Simulation summary

Compound & Symmetry & System & Theory & Remark & Result \\
\hline
orthorhombic calcium platinum phosphide CaPtP & Pmc2$_{1}$, #26 & structure optimized with r2SCAN, axes chosen so that b > c > a & DFT (PBEsol) & it has a gap, or nearly one, in some functional, so may be no metal & ballistic conductance per area (across the (001) plane) 0.0376 ×10¹⁵ S/m²; ballistic conductance per area (across the (100) plane) 0.0621 ×10¹⁵ S/m²; ballistic conductance per area (across the (010) plane) 0.0553 ×10¹⁵ S/m²; ballistic conductance per area (across the (110) plane) 0.0601 ×10¹⁵ S/m²; ballistic conductance per area (across the (101) plane) 0.0566 ×10¹⁵ S/m²; ballistic conductance per area (across the (011) plane) 0.0470 ×10¹⁵ S/m² \\
tetragonal Sc$_{2}$Ni$_{2}$Sn intermetallic & P4/mbm, #127 & structure optimized with r2SCAN & LAK & - & ballistic conductance per area (across the (001) plane) 0.811 ×10¹⁵ S/m²; ballistic conductance per area (across the (100) plane) 0.425 ×10¹⁵ S/m²; ballistic conductance per area (across the (110) plane) 0.397 ×10¹⁵ S/m²; ballistic conductance per area (across the (101) plane) 0.794 ×10¹⁵ S/m²; ballistic conductance per area (across the (111) plane) 0.763 ×10¹⁵ S/m² \\
orthorhombic YAu intermetallic & Cmcm, #63 & structure optimized with r2SCAN, axes chosen so that b > c > a & LAK & - & ballistic conductance per area (across the (001) plane) 0.475 ×10¹⁵ S/m²; ballistic conductance per area (across the (100) plane) 0.472 ×10¹⁵ S/m²; ballistic conductance per area (across the (010) plane) 0.425 ×10¹⁵ S/m²; ballistic conductance per area (across the (110) plane) 0.489 ×10¹⁵ S/m²; ballistic conductance per area (across the (101) plane) 0.516 ×10¹⁵ S/m²; ballistic conductance per area (across the (011) plane) 0.468 ×10¹⁵ S/m² \\
tetragonal Ti$_{3}$Pd$_{5}$ intermetallic & P4/mmm, #123 & structure optimized with r2SCAN & LAK & the lattice has imaginary phonons at 295 K in one or more functionals & ballistic conductance per area (across the (001) plane) 0.299 ×10¹⁵ S/m²; ballistic conductance per area (across the (100) plane) 0.595 ×10¹⁵ S/m²; ballistic conductance per area (across the (110) plane) 0.602 ×10¹⁵ S/m²; ballistic conductance per area (across the (101) plane) 0.577 ×10¹⁵ S/m²; ballistic conductance per area (across the (111) plane) 0.595 ×10¹⁵ S/m² \\